Simulation summary

At the r2SCAN+rVV10 level, monoclinic (P21/c) Hf0.5Zr0.5O2 with Yb on 12.5% of the cation sites and compensating vacancies on 3.12% of the O sites (stress-free, one quasi-random Hf14Zr14Yb4O62 cell) shows a mean q$_B$(Yb) of 2.21 e, a mean q$_B$(Hf) of 2.71 e, a mean q$_B$(Zr) of 2.68 e and a mean q$_B$(O) of -1.36 e.
According to r2SCAN+rVV10, HfO$_2$ + 12.5 at.% Yb (cation basis), orthorhombic Pbca, antipolar, with 3.12% of O sites empty to balance the dopant charge (σ = 0, single SQS configuration, Hf$_{28}$Yb$_4$O$_{62}$) has a mean q$_B$(Yb) of 2.22 e, a mean q$_B$(Hf) of 2.72 e and a mean q$_B$(O) of -1.37 e.